Calculated properties

| compound | symmetry | case | method | result |
|---|---|---|---|---|
| Au3Sr7 | P63mc | Ba substitutional on Sr (Ba_Sr) (site 1 of 3), 7.14% Ba | HSE06 | electronic density of states near the Fermi level (within about 0.4 eV) 0.676 states/eV per atom |
| W3Ti | Fm-3m | (110) facet, 8.9 Å film | PBEsol | E_surf 3.11 J/m2 |